Calculated properties

Q: What does PBEsol give for CuIrS2 in P21/m?
A: The E_form is -0.30 eV per atom.

Task: estimate the MACE-MPA-0 (machine-learned potential) result for U3Pd2PtIn3 in P-6.
Answer: E_form -0.30 eV per atom